r²SCAN+rVV10 predicts that InSbO4 (space group I41md) has a magnetic moment of 0.00 μ_B/atom.